Computed values

polar orthorhombic HfO₂ (space group Pca2_1) with 9.38% of the cations replaced by Sc and 9.38% by V, 0 GPa, Hf₂₆Sc₃V₃O₆₄ quasirandom supercell, single configuration, single domain, 1-axis on the long axis, 3-axis on the polarization vector as defined from cubic fluorite by r2SCAN (remark: not checked against measurements; functionals disagree widely) -> clamped-film piezoelectric coefficient d33,f along c -2.40 pm/V
wurtzite Al0.67Sc0.33N with Ca on 8.33% of the cation sites and Ti on 8.33% of the cation sites, stress-free, one quasi-random Al24Sc16Ti4Ca4N48 cell, single domain by HSE06 (remark: the same calculation in r2SCAN+rVV10 missed its lab check; functionals disagree widely) -> clamped-film piezoelectric coefficient d33,f along c 17.72 pm/V